Q: What does HISS + transition-state theory with r²SCAN prefactors give for interstitial H in amorphous Sn-Zn-O with an Sn/Zn atomic ratio of 1/2 (154-atom cell, configuration 3) (remark: a learned potential made the glass; the activation energy is too high, to judge by measurements on In-Ga-Zn oxides)?
A: The log D (base 10, D in cm²/s) at 100 °C with E_F pinned at the CBM and trapping in the -1 charge state is -24.0, the log D (base 10, D in cm²/s) at 200 °C with E_F pinned at the CBM and trapping in the -1 charge state is -18.9, the log D (base 10, D in cm²/s) at 300 °C with E_F pinned at the CBM and trapping in the -1 charge state is -15.5 and the log D (base 10, D in cm²/s) at 400 °C with E_F pinned at the CBM and trapping in the -1 charge state is -13.2.

Q: What does HSE06 give for the Be_B-Be_B complex in h-boron nitride (at the measured lattice, charge +1, spin 3/2, about C1 symmetry, nucleus: N with 2 B at 1.46 Å and 1 Be at 1.67 Å, 2.55 Å from the atom with the most spin)?
A: The p contribution to the site's PAW-sphere spin magnetisation is 0.432 electrons.

Task: estimate the r2SCAN result for diffusion of the pair of substitutional S and a vacancy on Si sites along the Σ3 (112)[1-10] symmetric tilt grain boundary in fluorite CoSi2 (remark: not checked against measurements).
Answer: defect segregation energy with respect to bulk CoSi2 (negative = bound) -0.90 eV

Task: estimate the r²SCAN+rVV10 result for layered hexagonal phase of AlN containing strontium at 12.5% and titanium at 12.5% of the cation sites, constrained to stay flat (unstressed, disorder represented by a single Al36Sr6Ti6N48 quasirandom cell) (remark: not checked against measurements).
Answer: lattice constant a 3.480 angstrom and c-axis length 4.229 angstrom

Task: estimate the r2SCAN result for an In atom (bonded to 6 O; 3.90 Å from the defect) at an O vacancy holding one H (charge +1; as H on metal; the missing O was bonded to 3 In and 1 Ga; nearest metals In at 2.1 Å, Ga at 2.2 Å, In at 2.2 Å, In at 2.5 Å and In at 3.4 Å) in a-In-Ga-O (cation ratio In:Ga = 3:1) (remark: such values missed their lab check, which had only other elements; a learned potential made the glass; the sign means little, as η is near 1).
Answer: ¹¹⁵In quadrupolar coupling constant C_Q -188 MHz and η_Q 0.99

Q: What does r²SCAN+rVV10 give for a tetragonal P4mm KNbO3(001) ferroelectric capacitor with Fe(001) electrodes under short-circuit boundary conditions (17 cation planes thick, ending in KO, bcc Fe strained to fit the film, abrupt single-domain model, at the interface that the polarization points toward) (remark: not checked against measurements)?
A: The out-of-plane separation Δz between the film's outermost cations and the electrode's terminating plane is 2.44 angstrom, the Δz_buckling (first electrode layer) is 0.49 angstrom, the electrode Bader charge (half nearest the interface) is 1.66 e/nm², the mean magnetic moment in the electrode's first plane is 3.05 μB, the average net charge on the film's outermost oxygen atoms from Bader analysis is -1.23 e and the furthest extent of the film's oxygen beyond its last cation layer towards the electrode is 0.22 angstrom.

Q: What does HSE06 give for the point defect Au_i in 4H-silicon carbide (4H polytype, charge 0, spin 1/2, about C1 symmetry, nucleus: C with 4 Si at 1.79 to 1.90 Å, 1.79 Å from the atom with the most spin) (remark: this charge is never the stable one)?
A: The carbon-13 contact hyperfine coupling is 29.2 MHz, the ¹³C anisotropic hyperfine parameter b (A∥ = a + 2b) is 4.92 MHz, the atomic spin population (Voronoi partitioning) is 0.048 electrons, the site-projected net spin of s character (PAW sphere) is 0.005 electrons and the p contribution to the site's PAW-sphere spin magnetisation is 0.022 electrons.

Q: What does r²SCAN+rVV10 on rescaled rev-vdW-DF2 geometries give for diffusion of C toward the bulk at the Al/Ru-terminated RuAl(110) surface (1.3 C atoms per nm², from the lowest-energy adsorption site to the lowest-energy subsurface site at depth ≤ 2.15 Å) (remark: not checked against measurements; the slab may have a lower magnetic state)?
A: The overall electronic energy barrier (w/o ZPVE) is 1.37 eV.

Task: estimate the r²SCAN on HSE06 geometries result for the Zr_Ga-Fe_Ga complex in β-gallium oxide (C2/m, monoclinic) (charge +1, spin 5/2, on the Ga site with 6 O at a mean 2.00 Å and the Ga site with 6 O at a mean 2.00 Å, about C1 symmetry, nucleus: Zr with 6 O at 2.01 to 2.17 Å, part of the defect, 3.13 Å from the atom with the most spin) (remark: not checked against measurements).
Answer: quadrupolar coupling constant of ⁹¹Zr -30.9 MHz

Task: estimate the r²SCAN with semicore states result for an O atom (bonded to 4 Zn at 1.91 to 2.01 Å) in amorphous In-Zn oxide (In:Zn = 2:1) (defect-free, quenched sample 8) (remark: such values missed their lab check; a learned potential made the glass).
Answer: ¹⁷O quadrupolar coupling constant C_Q 2.37 MHz

Task: estimate the LAK on r²SCAN geometries result for an O atom (bonded to 2 In and 2 Zn at 1.99 to 2.18 Å) in amorphous multicomponent oxide with In, Ga and Zn cations in a mole ratio of 3:1:1 (no defects, quench #6) (remark: such values missed their lab check; a learned potential made the glass).
Answer: ¹⁷O quadrupolar coupling constant C_Q -1.77 MHz

Task: estimate the r2SCAN result for Pt at the Σ5 (310)[001] symmetric tilt grain boundary in fcc Rh (most stable site, one solute atom per 0.91 nm²).
Answer: r_min(Pt–Rh) measured from the solute 2.70 angstrom, Bader charge of the Pt solute -0.29 e and Voronoi volume of the Pt solute 16.3 Å^3

Task: estimate the RPBE on r²SCAN geometries result for rhenium diffusing by the vacancy mechanism in tetragonal iridium oxide (P4_2/mnm, tetragonal) (substitutional on the Ir site, paired with V_Ir) (remark: not checked against measurements; a lower path may be missing; activation energies built on it missed their lab check).
Answer: migration energy for three-dimensional diffusion 4.93 eV and maximum saddle-point energy of the dopant-moving jumps, with the lowest dopant–vacancy pair as zero 4.83 eV

Q: What does r2SCAN give for a Si vacancy with added 3 H near the interface of nitrided SiO2 on 4H-SiC(11-20) (2.2 Å into the 4H-SiC from interface 1) (remark: one site in one model; a metastable level in HSE06; the defect moves or rebonds away from this site; includes a wider rearrangement of the stack; its depth differs with its charge; the same calculation in HSE06 missed its lab check)?
A: The ε(+3/+2) − E_VBM, 4H-SiC is 0.15 eV.

Q: What does PBEsol ΔSCF on r²SCAN+rVV10 geometries give for a surface Zn atom (bonded to 3 S, and to O of the adsorbate; 2.0 Å below the adsorbate-free surface's top heavy atom) beside reacted O3 (split into 3 × O (on S and Zn)) on bare zinc-blende ZnS(110) (coverage 0.82 per nm²) (remark: its lab check passed, but had no case like this; its calibration, in a metal, may not carry over; other products may be lower)?
A: The Zn 2p3/2 core-level binding energy (CLBE, from the surface's pre-adsorption vacuum level, aligned to one measured peak) is 1027.28 eV.

Q: What does TASK give for an O vacancy near the interface of ZrO2/SiO2 on Si(001) (d = 1.7 Å into a-SiO2 from the second SiO2–ZrO2 interface (#3), 2 Si nearest neighbours) (remark: one site in one model; one charge is only metastable; includes a wider rearrangement of the stack; not converged with the cell's size; the same calculation in HSE06 missed its lab check)?
A: The Fermi energy relative to the Si VBM at which charge states +2 and +1 are equally stable is 1.47 eV.

Task: estimate the r²SCAN+rVV10 result for Hf0.5Zr0.5O2:La,Gd (antipolar Pbca, La = 6.25% of cations, Gd = 6.25% of cations, compensating V_O = 3.12% of O sites) (unstressed, disorder represented by a single Hf14Zr14La2Gd2O62 quasirandom cell).
Answer: volume/cation 34.57 Å^3

Task: estimate the PBEsol ΔSCF on r²SCAN+rVV10 geometries result for a surface Cu atom (bonded to 9 Cu, and to W of the adsorbate; 0.2 Å below the adsorbate-free surface's top heavy atom) beside intact adsorbed WCl5 on bare Cu(111) surface (at a coverage of 1.14/nm²) (remark: its lab check passed, but had no case like this; may be in another magnetic state).
Answer: Cu 2p3/2 binding energy (referenced to the Fermi level, calibrated to one measured line) 932.73 eV and Cu 2p3/2 core-level shift with respect to the substrate line -0.08 eV

Q: What does r2SCAN give for wurtzite BeO doped with 25% Zn on the cation sites (unstressed, one Be36Zn12O48 SQS, uniform polarity inversion across the flat-layer hexagonal state)?
A: The ½ΔP on switching, c-axis component is 111.2 μC/cm².

Q: What does a mean-field microkinetic model on r²SCAN+rVV10//rev-vdW-DF2 (worse than guessing on published processes) give for thermal ALD of CuAl2 on Al/Cu-terminated θ-CuAl2(101) from [Cu(Me-amd)]2, then Al(CH3)3, then H2 (doses: 10 Pa for 2 s then 100 Pa for 10 s then 100 Pa for 10 s, with 5 s purges, Me-amd: N,N'-dimethylacetamidinate) (remark: this model missed its lab check; growth from the precursor alone may be false; the precursor already loosens a ligand as it lands; the model has no sink for the precursor's carbon, so any that stays limits growth; saturation is unsure, as dense layers rebuild the surface; self-limited growth, off the film's composition, with solid C favoured; not yet steady)?
A: The net Al GPC at 100 °C is 0.063 atoms/nm² and the net Cu GPC at 100 °C is 3.3 atoms/nm².

Q: What does HSE06 give for wurtzite ZnO with Li on 16.7% of the cation sites and Ga on 16.7% of the cation sites (stress-free, one quasi-random Zn32Li8Ga8O48 cell) (remark: not checked against measurements)?
A: The electromechanical coupling coefficient k_t² is 8.0 %.

Task: estimate the TASK on r²SCAN+rVV10 geometries result for a Pca2_1 Hf0.5Zr0.5O2(111) ferroelectric capacitor with Rh(111) electrodes under short-circuit boundary conditions (6 cation planes thick, ordered alloy, fcc Rh strained to fit the film, abrupt single-domain model, polarization counted from cubic fluorite, with 1 O added for each outermost cation at its top interface, at the top electrode) (remark: the same calculation in r2SCAN+rVV10 missed its lab check; includes any change in the interface's bonding).
Answer: change in the interfacial barrier E_C − E_F on ferroelectric switching (P away from minus toward the electrode) -0.15 eV

Task: estimate the HSE06 on r²SCAN geometries result for an O atom (bonded to 1 In and 3 Zn; 3.49 Å from the defect) at an O vacancy (charge +2; the missing O was bonded to 4 Zn; nearest metals Zn at 2.1 Å, Zn at 2.6 Å, Zn at 2.8 Å, Zn at 2.9 Å and Ga at 3.5 Å) in amorphous multicomponent oxide with In, Ga and Zn cations in a mole ratio of 1:3:6 (remark: such values missed their lab check; a learned potential made the glass).
Answer: ¹⁷O quadrupolar coupling constant C_Q -2.17 MHz

Task: estimate the HSE06 result for the point defect Cd_In in bixbyite indium oxide (Ia-3, cubic) (6-fold O-coordinated In site, mean distance 2.19 Å, total magnetic moment 2 μB for q = +1 and 1 μB for q = 0) (remark: the same atoms are lower as another defect; the host itself traps this carrier about as well).
Answer: (+/0) thermodynamic transition level above the valence band edge 0.42 eV and (+/0) thermodynamic transition level below the conduction band edge 2.19 eV